DFT results

Formula  Space group  Case  Functional  Result
C<sub>26</sub>H<sub>12</sub>Se<sub>8</sub>  P-1  -  rVV10  formation energy 0.17 eV per atom
Lu<sub>6</sub>Se<sub>5</sub> (lutetium selenide)  C2/m  biaxially strained by -0.8% in the (001) plane  DFT (r2SCAN)  lattice constant a 6.751 Å; lattice constant b 11.68 Å; lattice constant c 6.838 Å; density 9.456 g/cm³; mean distance to the nearest neighbour 2.776 Å; shortest distance from Lu to its first shell of neighbours 2.770 Å
KGdSSe  R3m  -  MACE-MPA-0 (machine-learned potential)  volume 28.5 Å³ per atom
CoGe<sub>2</sub> (cobalt germanide)  Cmce  -  optPBE-vdW  density of states within about 0.4 eV of the Fermi level 0.457 states/eV per atom
stannite-type Cu<sub>2</sub>HgSiTe<sub>4</sub>  -  -2% uniaxial strain parallel to [100]  r2SCAN50  calculated band gap 2.99 eV
PdCo<sub>3</sub>B<sub>2</sub> (palladium cobalt boride)  Fmm2  -  DFT (r2SCAN)  density 8.839 g/cm³; mean distance to the nearest neighbour 2.160 Å; lattice constant a 4.386 Å; lattice constant b 7.223 Å; lattice constant c 7.231 Å; mean distance from the Pd site to its 15 nearest neighbours 2.547 Å
Ba-Rh-Sn compound BaRh<sub>3</sub>Sn<sub>2</sub>  P6/mmm  biaxially strained by -3% in the (11-20) plane  SevenNet-0 (machine-learned potential)  energy relative to the unstrained cell 19.41 meV/atom; mean in-plane stress, positive in tension -4.902 GPa
Ca<sub>2</sub>Sn<sub>4</sub>BiSb<sub>3</sub> (calcium tin bismuth antimonide)  Pm  under an applied pressure of 4 GPa  DFT (PBEsol)  longest distance from Bi to its first shell of neighbours 3.591 Å; change in volume -6.998 %